DFT results

According to r2SCAN+rVV10, alpha-Bi2O2(SeO3) (Aem2) has a depth of the electron polaron state below the conduction band minimum of 2.59 eV, an electron self-trapping energy of 0.43 eV and an electron self-trapping energy at a metal or metalloid site of 0.00 eV.
According to HSE06, langasite-type Ba3Fe3SbSi2O14 has a volume of 14.5 Å^3/atom.
At the r²SCAN level, the (20-21) facet of Ni15ZnSi24 (P3m1) (NM calculation) shows a surface energy σ of 1.67 J m⁻².
According to r2SCAN+rVV10, BaMgPb (P4/nmm) has a heat of formation of -0.65 eV per atom.
According to PBEsol, the (031) facet of orthorhombic Pt3Si has a WF of 5.34 eV.
At the r²SCAN level, YAlN2 (Pna2_1) shows a crystal density of 4.36 g/cm³, a decomposition energy ΔEd (compound minus competing phases) of 183 meV atom⁻¹ and an E_coh per atom of 5.93 eV per atom.
According to r2SCAN+U, GeV3O9 (P-1) (remark: the magnetic order is undecided) has a magnetization M of 0.08 μB per atom.
At the revTPSS level, Ta2WRe (Fm-3m) shows a crystal density of 18.78 g/cm³ and a Fermi-level density of states of 0.45 per eV per atom.
At the r²SCAN level, the (10-1) surface of ScTi5N6 (C2/m) shows a WF of 2.58 eV.
At the r2SCAN+rVV10 level, Ba2Zn3Ga5 (P-4m2) shows a modulus of rigidity (G) of 31 GPa and an elastic modulus of 79 GPa.
According to r²SCAN, Sb3O7F (Cmmm) has a computed band-gap energy of 0.00 eV.
At the HSE06 level, Bi2TeS2 (R3m) shows a computed Eg^dir of 1.36 eV and a computed Eg^SOC of 0.52 eV.